Calculated properties

Calculations on C5H6BrClN4 (space group C2/c) with r2SCAN+rVV10 yield an electron density of states mass of 12 m_e, an effective density of conduction states at 300 K of 1.1e+21 per cm³, a distance to the next conduction band of 0.00 eV, a hole mass of 26 m_e, a hole density of states mass of 17 m_e and an effective density of valence states at 300 K of 1.8e+21 per cm³. With r2SCAN+rVV10, we obtain for NH4SCN (space group P21/c) an electron density of states mass of 2.0 m_e, an effective density of conduction states at 300 K of 7.2e+19 per cm³, a distance to the next conduction band of 0.00 eV, a hole mass of 3.7 m_e, a hole density of states mass of 5.1 m_e and an effective density of valence states at 300 K of 2.9e+20 per cm³.